{"compound": "Sc2GeSe4", "space_group": "C2/m", "method": "LDA", "volume [Å³/atom]": 23}
{"compound": "pyrite-type SiN₂", "method": "MACE-MPA-0+D3(BJ) (machine-learned potential)", "volume [Å³/atom]": 7}